First-principles data

r2SCAN predicts that Fe3 Rh1 Sb8 (space group P2/m) has a minimum iron–antimony bond distance d_min of 2.58 Å and a minimum rhodium–antimony bond distance d_min of 2.64 Å.

r2SCAN gives MgPd8Pt2 (space group C2/m) an on-site magnetic moment m_Pt of 0.16 μ_B.

r2SCAN predicts that Co4 Sn1 U1 (space group F-43m) has a real part of the dielectric constant at a wavelength of 633 nm of -1.1 and an imaginary dielectric function ε2(633 nm) of 33.

r2SCAN predicts that Ga3 Mg1 Sr3 (space group Cmcm) has a g(EF) of 0.64 per eV per atom.

r2SCAN+rVV10 shifted to the HSE06 gap gives Au1 Fr1 Pu1 Se3 (space group Cmcm) a calculated energy difference ΔE (absorption onset minus band gap) of 0.40 eV and an E_onset (direct absorption, α = 10/μm) of 1.39 eV.

r2SCAN+rVV10 predicts that LaBiSe (space group P4/nmm) has an average Bader charge of La of 1.73 e, an average Bader charge of Bi of -0.45 e and an average Bader charge of Se of -1.28 e.

r2SCAN predicts that Co2 Ni1 Sc6 (space group Immm) has an average QTAIM atomic volume of Sc of 14.5 Å^3, an average QTAIM atomic volume of Co of 24.4 Å^3 and an average QTAIM atomic volume of Ni of 31.4 Å^3.

r2SCAN gives Ga2 Ni4 V3 (space group P-3m1) a calculated bandgap energy of 0.00 eV.

r2SCAN gives La2AgInS5 (space group Cmc21) a B/G of 2.45, a longitudinal wave speed cL of 4.35 km/s, a speed of sound (transverse waves) of 2.24 km/s, a Debye velocity of 2.51 km/s, a Debye temperature TD of 264 K and a theoretical minimum κL of 0.61 W/mK.

r2SCAN gives Au2 Ga3 Y2 (space group C2/m) a reflectance (λ = 450 nm) of 52 %, a reflectance (λ = 550 nm) of 56 %, a reflectance (λ = 633 nm) of 56 % and a reflectance (λ = 650 nm) of 56 %.

r2SCAN gives Mn2 Pd9 Te1 (space group P4/mmm) an on-site magnetic moment m_Mn of 4.20 μ_B and an on-site magnetic moment m_Te of 0.05 μ_B.

r2SCAN+rVV10 gives C₃H₅CdNO₂S (space group P2₁2₁2₁) an average Bader charge of N of -1.13 e, an average Bader charge of H of 0.21 e, an average Bader charge of Cd of 1.16 e, an average Bader charge of C of 0.66 e, an average Bader charge of O of -1.27 e and an average Bader charge of S of -0.52 e.